Q: What does DFT (r2SCAN) give for a Ti_Hf center in cotunnite hafnium(IV) oxide (Pnma) (on 1 of 16 sublattice sites) (remark: doubtful)?
A: The substitution energy is 1.99 eV.

Q: What does DFT (PBEsol) give for a Ge_Si center in V5RuSi2 (P-4m2) (on 1 of 8 sublattice sites)?
A: The substitution energy is 0.61 eV.

Q: What does DFT (PBEsol) give for a Bi_Pt center in PtAg3 (Pm-3m) (on 1 of 8 sublattice sites)?
A: The substitution energy is 0.01 eV.

Q: What does r²SCAN+D3(BJ) give for a Ti_Bi center in Cu2BiInSe4 (I-42m) (on 1 of 4 sublattice sites)?
A: The substitution energy is -2.19 eV.

Task: estimate the r²SCAN+SOC result for Pt substituting for Rh (9-fold site) in YRh4Ga6 (P-6m2) (1 in 12).
Answer: substitution energy -0.27 eV

Task: estimate the SevenNet-0 (machine-learned potential) result for a Ca_Eu center in EuBi2O4Br (P4/mmm) (on 1 of 4 sublattice sites).
Answer: substitution energy 1.08 eV

Q: What does DFT (LDA) give for Lu substituting for Sc in ScNi2Cu4 (I4/mmm) (1 in 4) (remark: doubtful: it includes the strain energy of another functional's geometry)?
A: The substitution energy is -0.09 eV.

Task: estimate the PET-MAD-S 1.6 (machine-learned potential) result for Hf substituting for Sr in SrRuRhP2 (I-4m2) (1 in 5) (remark: doubtful: the cell's symmetry or starting geometry may have kept it from a lower structure).
Answer: substitution energy 3.29 eV

Task: estimate the rev-vdW-DF2 result for a Nb_Hf center (next to 2 S, 2 Se and 2 Te) in ordered HfSSe0.5Te0.5 (Pm) (on 1 of 8 sublattice sites) (remark: doubtful).
Answer: substitution energy 1.74 eV

Q: What does AM05 give for Ga substituting for Zn in Sc2RuZn4 (P4/nmm) (1 in 16) (remark: doubtful: it includes the strain energy of another functional's geometry)?
A: The substitution energy is -0.43 eV.

Q: What does r²SCAN+rVV10 give for a Bi_Sn center in BaSn3O4 (P-62c) (on 1 of 12 sublattice sites) (remark: doubtful: it includes the strain energy of another functional's geometry)?
A: The substitution energy is 1.93 eV.

Task: estimate the mBEEF result for a Si_Ga center in MnRh6Ga (Pmmm) (on 1 of 4 sublattice sites) (remark: doubtful: it includes the strain energy of another functional's geometry).
Answer: substitution energy -0.22 eV

Q: What does DFT (r2SCAN) give for a C_N center (site 4 of 4) in In5GaN6 (R3) (on 1 of 12 sublattice sites)?
A: The substitution energy is 3.19 eV.

Q: What does hybrid DFT (HSE06) give for Cu substituting for Pt (site 2 of 2) in D024 TiPt3 (P63/mmc) (1 in 24) (remark: doubtful: it includes the strain energy of another functional's geometry)?
A: The substitution energy is 0.83 eV.

Task: estimate the hybrid DFT (HSE06) result for a Nb_Sc center (next to 8 Sc and 4 Zr) in MgSc4Zr (P4/mmm) (on 1 of 16 sublattice sites).
Answer: substitution energy 0.20 eV

Q: What does DFT (r2SCAN) give for an O_C center in Hf2Ti2CN3 (P4/mmm) (on 1 of 4 sublattice sites)?
A: The substitution energy is -3.61 eV.

Task: estimate the DFT (r2SCAN) result for a N_O center in Y4O (Pm-3m) (on 1 of 8 sublattice sites).
Answer: substitution energy 2.80 eV

Q: What does BEEF-vdW give for a Ge_Ga center in Ni2AuGa (P4/mmm) (on 1 of 8 sublattice sites) (remark: doubtful: it includes the strain energy of another functional's geometry)?
A: The substitution energy is 0.43 eV.

Q: What does r²SCAN+rVV10 give for a N_O center (next to 2 In and 1 Ir) in IrInO4 (P2_1/c) (on 1 of 16 sublattice sites)?
A: The substitution energy is 3.59 eV.

Q: What does DFT (PBEsol) give for a Fe_Pt center in YbPt3 (Pm-3m) (on 1 of 24 sublattice sites) (remark: doubtful: the reference from which the result counts may be unsound)?
A: The substitution energy is 0.58 eV.

Task: estimate the DFT (r2SCAN) result for Hf substituting for Nb in Nb2PdAl3 (P63/mmc) (1 in 12).
Answer: substitution energy -0.09 eV

Task: estimate the hybrid DFT (HSE06) result for a Sb_Ge center (12-fold site) in V10Ge7 (P-31m) (on 1 of 14 sublattice sites).
Answer: substitution energy 1.20 eV

Q: What does DFT (PBEsol) give for a W_Sc center (3-fold site) in Sc3C2Sb (P6_3/mmc) (on 1 of 18 sublattice sites) (remark: doubtful: the cells may differ in a second way, such as a distortion that only some of them made, so their differences needn't come from the stated change)?
A: The substitution energy is -0.52 eV.

Q: What does rVV10 give for an In_Sn center (site 2 of 3) in Sn3PtS3Se5 (P3m1) (on 1 of 9 sublattice sites)?
A: The substitution energy is -0.08 eV.